| compound | symmetry | case | experiment | method | result |
|---|---|---|---|---|---|
| ThInBaRbTe5 | Cmc2_1, No. 36 | - | - | r²SCAN+rVV10 | volume per atom 38.1 Å³/atom |
| RhZnGa2 | P42/mnm | - | - | r²SCAN | magnetization M 0.00 μB per atom |
| IrRh2Si2 | P-3m1, No. 164 | spin-restricted | - | PBE | enthalpy of formation -0.74 eV/atom |
| Bi3Cs5B2S10 | P2/m, No. 10 | gap: HSE06, wavelength: 589, thickness: 500 | - | r²SCAN+rVV10 with independent particles and HSE06's gap | high-frequency dielectric constant ε∞ in the independent-particle approximation 6.00 |
| CuFeOF3 | C2 | - | - | r²SCAN+U | ρ_calc 4.74 g/cm3 |
| CsKFe2S4 | C2 | - | - | r²SCAN | volume per atom 27.8 Å³/atom |
| FeO2 | I-42d | - | - | r²SCAN | calculated electronic band gap 0.00 eV |
| corundum (Al2O3) | - | - | bulk modulus = 253 GPa (trigonal), shear modulus = 163 GPa (ceramic, pore-free), Young's modulus = 400 GPa (rhombohedral, ceramic, 293 K) | HSE06 | K_HSE06 258 GPa; modulus of rigidity from HSE06 164 GPa; HSE06 Young's modulus 406 GPa |
| Gd2PdSe4 | I-42d | - | - | r²SCAN | volume per atom 27.5 Å³/atom |
| BiKF6 | P-31c, No. 163 | - | - | r²SCAN | ρ_calc 3.94 g/cm3; decomposition energy (negative if stable) 18 meV per atom; cohesive energy 3.42 eV/atom |
| CdLiCsTe2 | I-4m2, No. 119 | - | - | DD-r²SCANH with spin-orbit coupling | calculated electronic band gap 2.77 eV |
| RbPaSe3 | R-3m | - | - | r²SCAN+rVV10 | magnetization M 0.00 μB per atom |
| Cr2NaKS4 | Imma, No. 74 | - | - | PBE | maximum local moment m_max 2.89 μB; μ0M 0.46 T; min(E_non-FM) − EFM 26 meV per magnetic atom |
| TiFeSr2O6 | P4/mmm, No. 123 | - | - | r²SCAN+U | calculated electronic band gap 0.00 eV |
| Li2B2S5 | Fmm2 | - | - | r²SCAN | elastic shear modulus 8 GPa; E 21 GPa |
| Pd2Mn | Pnma, No. 62 | - | - | r²SCAN | enthalpy of formation -0.45 eV/atom |